Computed values

| formula | symmetry | system | theory | remark | formation energy with Fermi level in mid gap [eV] |
|---|---|---|---|---|---|
| RhF3 | R-3c | Er on Rh's site, in the growth that favours it most | r2SCAN with HSE06 band edges | - | 0.98 |
| Ga₂GeO₅ | Pnnm | oxygen monovacancy (V_O), at (0.07, 0.14, 0), Wyckoff 4g, synthesis conditions most conducive to this defect | r2SCAN with HSE06 band edges | further charges may be stable; The perfect crystal gains by a distortion that a defect or a carrier set off in another calculation, so it is probably unstable at 0 K, and these numbers are for the undistorted form | 0.36 |
| GaAlP2 | P-4m2 | Ga vacancy, in the growth that favours it most | r2SCAN with HSE06 band edges | further charges may be stable | 3.43 |
| Al₄O₁₅Sr₆Y₂ | C2 | dysprosium-for-yttrium substitution (Dy_Y), optimal growth conditions for forming the defect | r2SCAN with HSE06 band edges | - | -0.07 |
| ilmenite O₃SnZn | - | cerium-for-zinc substitution (Ce_Zn), optimal growth conditions for forming the defect | r2SCAN with HSE06 band edges | further charges may be stable | -1.34 |
| Cu₃Sb₄Y₃ | I4̄3d | tin-for-antimony substitution (Sn_Sb), optimal growth conditions for forming the defect | r2SCAN with HSE06 band edges | - | 0.89 |
| CuGa2AsS2 | I-4m2 | Mg on Ga's site, in the growth that favours it most | r2SCAN with HSE06 band edges | - | 0.80 |
| double perovskite La₂MgO₆Pt | - | lithium-for-magnesium substitution (Li_Mg), optimal growth conditions for forming the defect | r2SCAN with HSE06 band edges | further charges may be stable | -0.93 |